LDA predicts that Sr$_{2}$ZnNi$_{3}$Si$_{4}$N$_{2}$ (space group C222) (remark: doubtful: it includes the strain energy of another functional's geometry) has an energy of mixing from SrNi2Si2N and SrZn2Si2N in the I4/mmm structure of -7.754 meV/atom.